Relaxed structures from a DFT study of interstitial Si at the C core of the Frank partial of vacancy type in SiC (P63mc)

They can include metastable forms and reference structures, such as a clean host or a free molecule. Learned potentials proposed many of the starting structures, and made any amorphous part.

The defect in the dipole's cell (C360Si361, charge +2), relaxed in r2SCAN:
721
Lattice="15.9459 -19.0004 0.0069 16.0182 19.0004 0.1043 0 0 12.3107" pbc="T T T"
C 15.935 -9.074 0.035
Si 14.179 -8.371 0.03
Si 19.471 -8.43 0.049
Si 7.147 -2.705 0.018
Si 7.11 5.765 0.049
C 21.251 -8.991 0.05
C 14.198 -6.492 0.055
C 19.482 -6.545 0.071
Si 15.986 -5.933 0.069
Si 21.236 -5.862 0.073
C 16.036 -4.062 0.101
C 21.256 -3.998 0.092
C 10.727 -3.746 0.053
Si 12.57 -3.351 0.095
Si 17.802 -3.439 0.106
C 17.884 -1.566 0.143
Si 16.15 -0.939 0.149
Si 21.364 -0.914 0.147
C 9.007 2.975 0.054
C 14.296 3.41 0.139
C 19.493 3.419 0.148
Si 10.767 3.806 0.11
Si 21.25 3.986 0.144
Si 16.04 4.057 0.137
C 10.698 5.638 0.09
C 21.275 5.847 0.108
C 16.011 5.929 0.113
Si 12.47 6.396 0.101
Si 17.773 6.568 0.112
C 7.124 7.663 0.054
C 12.47 8.265 0.087
C 17.767 8.459 0.093
Si 10.661 8.693 0.075
Si 15.992 9.078 0.089
C 12.743 -1.522 0.15
Si 11.06 -0.878 0.191
C 11.122 0.923 0.205
C 16.135 0.927 0.178
Si 9.365 1.222 0.182
Si 19.545 1.549 0.212
Si 14.407 1.551 0.18
C 7.278 -0.81 0.265
C 21.279 0.915 0.297
C 25.26 0.46 1.349
C 4.35 -0.387 1.435
Si 6.104 0.208 1.435
Si 0.764 0.324 1.45
C 16.771 -16.754 1.485
C 18.611 -14.198 1.526
C 13.229 -14.039 1.51
Si 15.025 -13.488 1.521
Si 20.394 -13.507 1.546
C 15.04 -11.571 1.548
C 9.729 -11.104 1.53
Si 13.284 -10.827 1.544
C 7.943 -8.4 1.522
C 6.152 -5.709 1.507
Si 7.968 -5.305 1.531
C 8.011 -3.415 1.542
C 2.593 -2.924 1.476
Si 4.401 -2.355 1.472
Si 24.231 -1.103 1.539
Si 27.183 0.531 1.487
C 6.307 2.264 1.482
Si 2.643 2.884 1.487
C 20.398 -11.583 1.57
Si 18.602 -10.991 1.563
C 18.597 -9.095 1.582
C 13.266 -8.935 1.563
C 23.923 -8.742 1.597
Si 16.829 -8.457 1.58
Si 22.116 -8.299 1.594
Si 11.516 -8.161 1.551
C 16.846 -6.569 1.605
C 22.118 -6.434 1.609
C 11.523 -6.278 1.571
Si 18.612 -5.936 1.613
Si 13.344 -5.842 1.597
Si 23.865 -5.707 1.599
C 18.651 -4.064 1.639
C 13.403 -3.989 1.637
C 23.845 -3.888 1.597
Si 15.192 -3.423 1.645
Si 20.401 -3.404 1.639
Si 9.874 -3.147 1.617
Si 25.498 -2.975 1.593
C 29.105 -2.934 1.574
C 30.882 -0.308 1.553
C 27.362 2.519 1.571
Si 29.181 3.026 1.586
Si 8.022 3.311 1.603
Si 23.877 3.797 1.58
C 8.018 5.218 1.599
C 23.931 5.643 1.595
C 13.371 5.845 1.645
Si 25.752 5.998 1.61
Si 9.775 6.114 1.625
Si 15.13 6.539 1.648
Si 20.415 6.502 1.645
C 9.794 7.989 1.615
Si 7.979 8.386 1.596
C 15.123 8.423 1.631
C 20.415 8.384 1.63
Si 23.992 8.709 1.622
Si 13.331 8.949 1.624
Si 18.652 9.066 1.631
C 13.318 10.844 1.607
C 18.633 10.963 1.617
Si 11.509 11.304 1.599
Si 22.192 11.384 1.621
Si 16.85 11.624 1.611
C 11.494 13.216 1.59
C 16.826 13.545 1.595
Si 13.212 14.088 1.585
Si 18.615 14.149 1.597
Si 14.961 16.752 1.568
C 15.289 -1.557 1.687
C 20.498 -1.544 1.679
C 10.094 -1.351 1.716
Si 13.567 -0.925 1.706
Si 18.742 -0.938 1.686
Si 8.516 -0.437 1.652
C 13.563 0.922 1.729
C 18.702 0.926 1.741
Si 16.969 1.561 1.715
C 11.673 3.331 1.671
C 16.898 3.437 1.68
C 22.092 3.357 1.687
Si 13.419 3.998 1.672
Si 18.646 4.053 1.682
C 18.64 5.928 1.655
Si 11.834 1.522 1.756
Si 22.172 1.513 1.875
Si 24.48 1.274 2.834
C 7.058 -0.588 2.857
C 14.033 -16.693 3.017
Si 15.859 -16.096 3.029
Si 5.286 -4.997 3.039
C 5.298 -3.055 3.019
Si 7.119 -2.611 3.026
C 1.669 -0.333 2.997
C 28.055 -0.271 3.05
Si 3.476 0.3 2.989
C 3.559 2.234 3.022
Si 5.368 2.921 3.037
C 15.907 -14.173 3.056
Si 17.702 -13.551 3.068
Si 12.378 -13.301 3.054
C 17.714 -11.635 3.095
C 12.383 -11.389 3.079
Si 15.938 -10.969 3.092
Si 21.259 -10.876 3.116
Si 10.637 -10.581 3.072
C 15.935 -9.075 3.113
C 21.251 -8.993 3.127
C 10.603 -8.69 3.086
Si 14.179 -8.372 3.108
Si 19.472 -8.431 3.126
Si 24.797 -8.034 3.137
Si 8.848 -7.883 3.068
C 14.199 -6.493 3.133
C 19.482 -6.545 3.148
C 24.799 -6.167 3.137
C 8.839 -5.991 3.069
Si 15.986 -5.933 3.147
Si 10.67 -5.617 3.126
Si 26.52 -5.265 3.135
Si 22.994 -3.314 3.135
C 26.493 -3.338 3.13
Si 28.153 -2.334 3.108
C 23.16 -1.419 3.109
Si 29.947 0.355 3.089
C 24.696 3.091 3.098
Si 26.54 3.322 3.12
C 5.372 4.874 3.076
C 26.599 5.244 3.145
Si 7.106 5.758 3.127
Si 23.074 6.322 3.147
C 7.124 7.658 3.13
C 10.662 10.567 3.139
Si 14.171 11.553 3.144
C 14.14 13.492 3.129
C 19.507 13.483 3.14
Si 15.916 14.18 3.131
C 15.886 16.11 3.115
Si 17.696 16.738 3.117
Si 21.237 -5.862 3.15
C 16.036 -4.062 3.178
C 21.256 -3.998 3.169
C 10.721 -3.758 3.18
Si 12.559 -3.354 3.184
Si 17.802 -3.439 3.183
C 17.881 -1.566 3.219
C 12.687 -1.519 3.245
Si 16.146 -0.938 3.225
Si 21.366 -0.914 3.223
C 16.129 0.928 3.25
C 8.967 2.895 3.181
C 14.295 3.408 3.213
C 19.495 3.42 3.225
Si 10.739 3.773 3.198
Si 21.251 3.987 3.221
Si 16.039 4.057 3.213
C 10.684 5.617 3.172
C 21.275 5.847 3.186
C 16.01 5.928 3.191
Si 12.462 6.385 3.18
Si 17.772 6.568 3.19
C 23.075 8.196 3.159
C 12.467 8.258 3.165
C 17.766 8.458 3.173
Si 10.659 8.69 3.153
Si 21.318 8.941 3.168
Si 15.991 9.076 3.169
C 21.296 10.831 3.163
C 15.97 10.977 3.153
Si 19.526 11.565 3.155
Si 10.972 -0.905 3.282
C 10.965 0.893 3.287
Si 14.398 1.55 3.251
Si 19.549 1.55 3.288
C 21.282 0.915 3.374
Si 9.177 1.106 3.554
Si 6.256 0.236 4.397
C 25.26 0.46 4.427
Si 4.422 -2.326 4.547
C 4.438 -0.365 4.49
Si 0.753 0.323 4.538
C 16.767 -16.753 4.566
C 18.608 -14.196 4.604
C 13.229 -14.039 4.588
Si 15.024 -13.488 4.599
Si 20.391 -13.505 4.621
C 15.039 -11.571 4.626
C 20.397 -11.581 4.646
C 9.729 -11.105 4.608
Si 18.601 -10.99 4.639
Si 13.284 -10.828 4.622
C 13.268 -8.937 4.641
C 7.941 -8.402 4.604
Si 11.518 -8.164 4.634
C 6.158 -5.693 4.582
Si 7.967 -5.264 4.585
C 7.99 -3.348 4.559
C 2.607 -2.912 4.553
Si 24.231 -1.103 4.617
C 30.875 -0.308 4.637
Si 27.182 0.531 4.565
C 6.322 2.288 4.563
C 27.362 2.519 4.649
Si 2.639 2.886 4.566
C 18.597 -9.094 4.659
C 23.923 -8.742 4.673
Si 16.829 -8.457 4.657
Si 22.117 -8.298 4.67
C 16.846 -6.569 4.682
C 22.118 -6.434 4.686
C 11.529 -6.284 4.659
Si 18.613 -5.936 4.69
Si 13.347 -5.843 4.677
Si 23.866 -5.707 4.677
C 18.651 -4.064 4.715
C 13.406 -3.99 4.716
C 23.846 -3.888 4.675
Si 15.193 -3.423 4.722
Si 20.402 -3.404 4.716
Si 9.816 -3.042 4.704
Si 25.498 -2.975 4.672
C 29.103 -2.935 4.654
Si 29.18 3.026 4.665
Si 8.006 3.339 4.702
C 11.673 3.312 4.737
Si 23.877 3.797 4.658
Si 13.416 3.991 4.744
C 8.017 5.232 4.681
C 23.931 5.643 4.674
C 13.369 5.84 4.722
C 18.641 5.929 4.732
Si 25.752 5.997 4.689
Si 9.774 6.112 4.705
Si 15.128 6.537 4.726
Si 20.416 6.502 4.724
C 9.794 7.988 4.693
Si 7.979 8.385 4.672
C 15.121 8.421 4.71
C 20.415 8.384 4.71
Si 23.991 8.709 4.703
Si 13.33 8.946 4.702
Si 18.653 9.069 4.71
C 13.317 10.843 4.685
C 18.636 10.968 4.698
Si 11.509 11.303 4.677
Si 22.197 11.394 4.7
Si 16.852 11.627 4.689
C 11.493 13.215 4.668
C 16.831 13.55 4.674
Si 13.211 14.088 4.664
Si 18.624 14.159 4.675
Si 14.957 16.752 4.65
C 15.283 -1.556 4.758
C 20.499 -1.544 4.755
Si 13.559 -0.926 4.775
Si 18.744 -0.938 4.76
C 13.551 0.92 4.784
C 18.705 0.926 4.813
Si 11.813 1.499 4.825
Si 16.973 1.562 4.784
C 16.9 3.437 4.754
C 22.093 3.358 4.765
Si 18.647 4.054 4.758
C 9.939 -1.194 4.859
Si 22.172 1.513 4.953
C 8.761 -0.102 5.128
C 7.303 -0.549 5.703
Si 24.479 1.274 5.912
Si 7.176 -2.523 6.042
Si 3.527 0.311 6.045
C 14.033 -16.692 6.097
Si 15.858 -16.094 6.108
C 15.906 -14.171 6.134
Si 17.7 -13.548 6.145
Si 12.378 -13.3 6.132
Si 8.848 -7.865 6.141
C 8.836 -5.961 6.133
Si 5.308 -4.961 6.114
C 5.342 -3.004 6.087
C 1.699 -0.324 6.067
C 28.055 -0.271 6.13
C 3.57 2.244 6.096
Si 5.376 2.935 6.105
C 17.712 -11.632 6.172
C 12.382 -11.387 6.157
Si 15.937 -10.968 6.169
Si 21.258 -10.869 6.191
Si 10.635 -10.578 6.151
C 15.935 -9.074 6.19
C 21.25 -8.988 6.204
C 10.599 -8.685 6.165
Si 14.179 -8.371 6.186
Si 19.471 -8.429 6.204
Si 24.797 -8.033 6.214
C 14.201 -6.492 6.211
C 19.482 -6.544 6.226
C 24.799 -6.165 6.215
Si 15.987 -5.933 6.224
Si 21.237 -5.862 6.228
Si 10.667 -5.586 6.191
Si 26.52 -5.265 6.213
C 21.256 -3.998 6.247
C 10.713 -3.714 6.235
Si 22.994 -3.314 6.213
C 26.493 -3.337 6.209
Si 28.154 -2.333 6.187
C 23.16 -1.419 6.187
Si 29.947 0.356 6.17
C 8.987 2.872 6.244
C 24.696 3.091 6.176
Si 26.54 3.322 6.198
C 5.371 4.888 6.151
C 26.599 5.244 6.223
C 10.688 5.61 6.246
Si 7.104 5.771 6.206
Si 23.073 6.323 6.226
C 7.121 7.667 6.208
C 23.074 8.198 6.239
C 12.467 8.257 6.243
Si 10.66 8.691 6.23
Si 21.319 8.947 6.246
Si 15.991 9.078 6.246
C 10.662 10.568 6.216
C 21.3 10.84 6.24
C 15.971 10.981 6.231
Si 14.172 11.554 6.222
Si 19.534 11.578 6.233
C 14.143 13.494 6.206
C 19.525 13.503 6.217
Si 15.922 14.186 6.208
C 15.895 16.116 6.192
Si 17.711 16.747 6.193
C 16.038 -4.062 6.254
Si 17.804 -3.439 6.259
Si 12.559 -3.345 6.256
C 17.886 -1.566 6.292
C 12.702 -1.515 6.319
Si 16.151 -0.938 6.294
Si 21.366 -0.914 6.3
C 16.136 0.928 6.314
Si 14.408 1.552 6.312
C 14.299 3.41 6.283
C 19.494 3.42 6.302
Si 10.742 3.76 6.272
Si 21.251 3.987 6.299
Si 16.041 4.058 6.287
C 21.275 5.847 6.264
C 16.011 5.929 6.267
Si 12.463 6.383 6.257
Si 17.773 6.569 6.267
C 17.767 8.461 6.251
Si 10.998 -0.877 6.363
C 11.054 0.917 6.396
Si 19.548 1.55 6.364
C 21.281 0.915 6.451
Si 9.245 1.043 6.527
Si 6.339 0.273 7.38
C 4.495 -0.345 7.542
C 25.258 0.461 7.505
C 16.773 -16.749 7.642
C 8.007 -3.317 7.619
C 2.629 -2.898 7.628
Si 4.453 -2.304 7.612
Si 0.776 0.328 7.61
Si 27.181 0.531 7.644
C 6.341 2.321 7.628
Si 2.643 2.891 7.637
C 18.608 -14.19 7.679
C 13.229 -14.038 7.666
Si 15.024 -13.486 7.677
Si 20.386 -13.486 7.69
C 15.039 -11.569 7.704
C 20.393 -11.569 7.72
C 9.728 -11.103 7.686
Si 18.599 -10.985 7.716
Si 13.283 -10.825 7.7
C 18.595 -9.09 7.737
C 13.265 -8.932 7.718
Si 16.828 -8.455 7.735
C 7.944 -8.39 7.678
Si 22.116 -8.297 7.748
Si 11.514 -8.154 7.708
C 11.522 -6.268 7.728
C 6.167 -5.675 7.658
Si 7.972 -5.234 7.654
Si 25.498 -2.975 7.75
C 29.108 -2.932 7.731
Si 24.23 -1.103 7.695
C 30.888 -0.305 7.714
C 27.361 2.52 7.727
Si 29.18 3.027 7.743
Si 23.876 3.797 7.736
Si 7.98 8.391 7.748
C 11.495 13.217 7.746
Si 13.214 14.091 7.742
Si 14.966 16.756 7.727
C 23.923 -8.738 7.751
C 16.847 -6.567 7.759
C 22.117 -6.432 7.764
Si 18.613 -5.935 7.767
Si 13.346 -5.839 7.751
Si 23.865 -5.706 7.755
C 18.652 -4.064 7.792
C 13.406 -3.988 7.788
C 23.845 -3.888 7.753
Si 15.196 -3.423 7.797
Si 20.402 -3.404 7.793
Si 9.83 -3.018 7.777
C 15.303 -1.559 7.83
C 20.499 -1.544 7.832
Si 13.589 -0.918 7.842
Si 18.744 -0.938 7.836
Si 8.035 3.343 7.752
C 11.696 3.333 7.813
C 16.899 3.437 7.831
C 22.092 3.357 7.843
Si 13.43 4.002 7.819
Si 18.646 4.054 7.835
C 8.023 5.238 7.751
C 23.931 5.643 7.752
C 13.378 5.848 7.799
C 18.641 5.929 7.809
Si 25.751 5.999 7.766
Si 9.779 6.115 7.777
Si 15.133 6.542 7.802
Si 20.416 6.504 7.801
C 9.795 7.991 7.769
C 15.123 8.425 7.787
C 20.415 8.387 7.787
Si 23.993 8.716 7.779
Si 13.331 8.948 7.779
Si 18.654 9.074 7.786
C 13.318 10.845 7.762
C 18.64 10.975 7.774
Si 11.51 11.305 7.754
Si 22.201 11.407 7.776
Si 16.856 11.633 7.766
C 16.84 13.557 7.75
Si 18.636 14.172 7.751
C 9.972 -1.176 7.934
C 13.612 0.925 7.857
C 18.704 0.926 7.889
Si 11.896 1.524 7.879
Si 16.972 1.561 7.859
Si 22.17 1.513 8.031
C 8.788 -0.08 8.16
C 7.345 -0.547 8.688
Si 24.478 1.274 8.991
Si 7.186 -2.503 9.107
C 1.727 -0.318 9.142
Si 3.565 0.323 9.108
C 14.035 -16.691 9.173
Si 15.861 -16.093 9.184
C 15.908 -14.17 9.212
Si 17.702 -13.547 9.223
Si 12.377 -13.299 9.209
C 12.381 -11.385 9.235
Si 15.938 -10.967 9.248
Si 10.634 -10.575 9.226
C 10.598 -8.682 9.239
Si 8.848 -7.855 9.217
C 8.834 -5.945 9.21
Si 5.315 -4.952 9.19
C 5.356 -2.991 9.162
C 28.057 -0.269 9.205
Si 29.951 0.357 9.244
C 3.581 2.256 9.167
Si 5.369 2.992 9.15
C 5.367 4.918 9.215
C 17.714 -11.632 9.251
Si 21.256 -10.868 9.27
C 15.935 -9.073 9.268
C 21.249 -8.987 9.283
Si 14.179 -8.37 9.263
Si 19.47 -8.428 9.282
Si 24.797 -8.032 9.292
C 14.2 -6.492 9.287
C 19.481 -6.543 9.304
C 24.799 -6.165 9.293
Si 15.987 -5.933 9.301
Si 21.236 -5.861 9.306
Si 10.667 -5.576 9.267
Si 26.52 -5.264 9.291
C 16.039 -4.062 9.331
C 21.255 -3.997 9.325
C 10.715 -3.702 9.313
Si 17.805 -3.439 9.337
Si 12.567 -3.343 9.331
Si 22.993 -3.314 9.291
C 26.493 -3.336 9.286
Si 28.155 -2.331 9.263
C 23.159 -1.418 9.265
C 9.014 2.909 9.304
C 24.696 3.091 9.254
Si 26.54 3.323 9.275
Si 10.766 3.78 9.342
C 26.599 5.245 9.301
C 10.697 5.623 9.323
Si 7.106 5.785 9.271
C 21.275 5.848 9.341
C 16.014 5.931 9.345
Si 23.073 6.325 9.302
Si 12.469 6.39 9.333
Si 17.774 6.57 9.344
C 7.122 7.676 9.281
C 23.075 8.2 9.314
C 12.469 8.262 9.32
C 17.767 8.461 9.326
Si 10.662 8.694 9.306
Si 21.32 8.95 9.321
Si 15.993 9.081 9.322
C 10.662 10.57 9.293
C 21.302 10.844 9.315
C 15.973 10.984 9.306
Si 14.174 11.557 9.298
Si 19.537 11.582 9.31
C 14.147 13.497 9.283
C 19.531 13.51 9.295
Si 15.927 14.19 9.284
C 15.906 16.121 9.269
Si 17.729 16.753 9.268
C 17.89 -1.567 9.371
C 12.745 -1.518 9.383
Si 11.063 -0.862 9.408
Si 16.158 -0.938 9.373
Si 21.364 -0.914 9.379
C 11.149 0.932 9.425
C 16.148 0.927 9.399
Si 19.544 1.549 9.443
Si 14.426 1.553 9.395
C 14.303 3.412 9.365
C 19.492 3.419 9.38
Si 21.25 3.987 9.377
Si 16.044 4.059 9.367
C 21.278 0.915 9.53
Si 9.372 1.114 9.473
Si 6.3 0.483 10.333
C 4.545 -0.324 10.64
C 25.259 0.46 10.582
C 16.776 -16.75 10.717
C 13.229 -14.038 10.743
C 6.165 -5.679 10.737
Si 7.972 -5.233 10.74
C 7.994 -3.289 10.733
C 2.641 -2.89 10.708
Si 4.479 -2.31 10.697
Si 0.775 0.328 10.68
Si 27.182 0.531 10.72
C 6.327 2.41 10.674
Si 2.647 2.89 10.715
C 18.612 -14.193 10.758
Si 15.025 -13.486 10.755
Si 20.393 -13.497 10.776
C 15.04 -11.57 10.781
C 20.398 -11.577 10.804
C 9.729 -11.102 10.762
Si 18.601 -10.988 10.796
Si 13.284 -10.826 10.777
C 18.596 -9.092 10.815
C 13.267 -8.934 10.795
C 23.922 -8.739 10.83
Si 16.828 -8.456 10.813
C 7.944 -8.392 10.753
Si 22.116 -8.298 10.827
Si 11.516 -8.16 10.781
C 16.845 -6.567 10.838
C 22.117 -6.433 10.842
C 11.526 -6.279 10.796
Si 18.612 -5.935 10.846
Si 13.347 -5.842 10.827
Si 23.865 -5.706 10.833
C 23.845 -3.888 10.831
Si 25.498 -2.974 10.827
C 29.108 -2.932 10.807
Si 24.23 -1.103 10.773
C 30.888 -0.305 10.785
C 27.362 2.52 10.804
Si 29.181 3.027 10.819
Si 8.042 3.384 10.801
Si 23.876 3.797 10.813
C 8.022 5.26 10.818
C 23.931 5.644 10.828
Si 25.752 5.999 10.843
C 9.796 7.997 10.845
Si 7.979 8.39 10.827
C 13.319 10.846 10.839
C 18.637 10.97 10.847
Si 11.51 11.305 10.832
Si 16.856 11.632 10.843
C 11.495 13.217 10.823
C 16.841 13.559 10.827
Si 13.214 14.09 10.818
Si 18.637 14.171 10.829
Si 14.966 16.756 10.801
C 18.65 -4.064 10.872
C 13.41 -3.99 10.864
Si 15.199 -3.424 10.874
Si 20.401 -3.404 10.872
Si 9.831 -3.002 10.854
C 15.31 -1.56 10.911
C 20.498 -1.544 10.912
Si 13.597 -0.921 10.923
Si 18.742 -0.939 10.918
C 13.616 0.924 10.944
Si 16.97 1.56 10.946
C 11.696 3.334 10.898
C 16.897 3.437 10.912
C 22.091 3.357 10.92
Si 13.432 4.003 10.9
Si 18.645 4.053 10.915
C 13.378 5.849 10.878
C 18.641 5.928 10.887
Si 9.782 6.126 10.851
Si 15.134 6.542 10.88
Si 20.415 6.503 10.878
C 15.124 8.425 10.863
C 20.415 8.385 10.862
Si 23.993 8.715 10.854
Si 13.333 8.951 10.856
Si 18.653 9.071 10.861
Si 22.202 11.403 10.852
C 10.057 -1.151 10.976
C 8.992 0.03 10.979
C 18.702 0.926 10.973
Si 11.905 1.526 10.957
Si 22.169 1.512 11.108
C 7.641 -0.17 11.366
Si 24.479 1.274 12.068
C 14.035 -16.692 12.249
C 1.703 -0.325 12.21
Si 3.529 0.318 12.193
C 3.574 2.243 12.248
Si 15.862 -16.095 12.26
C 15.909 -14.172 12.289
Si 17.703 -13.55 12.301
Si 12.378 -13.3 12.286
C 17.714 -11.634 12.329
C 12.382 -11.387 12.312
Si 15.938 -10.969 12.325
Si 10.636 -10.577 12.304
C 10.601 -8.684 12.316
Si 8.847 -7.868 12.294
C 8.834 -5.964 12.29
Si 10.671 -5.605 12.331
Si 5.285 -5 12.273
C 5.311 -3.062 12.261
Si 28.155 -2.332 12.34
C 23.159 -1.419 12.343
C 28.057 -0.27 12.282
Si 29.95 0.356 12.319
Si 5.375 2.935 12.262
C 24.696 3.091 12.331
C 5.377 4.883 12.309
C 15.897 16.116 12.344
Si 17.714 16.746 12.341
Si 21.26 -10.874 12.351
Si 24.797 -8.033 12.37
C 24.799 -6.166 12.37
Si 26.52 -5.265 12.368
Si 22.993 -3.314 12.369
C 26.493 -3.337 12.363
Si 26.54 3.323 12.352
C 26.599 5.244 12.378
Si 23.073 6.323 12.379
C 23.075 8.198 12.39
Si 21.318 8.944 12.397
C 10.662 10.569 12.372
C 21.298 10.835 12.389
C 15.971 10.98 12.382
Si 14.172 11.555 12.376
Si 19.526 11.566 12.387
C 14.144 13.495 12.36
C 19.508 13.483 12.374
Si 15.921 14.185 12.361
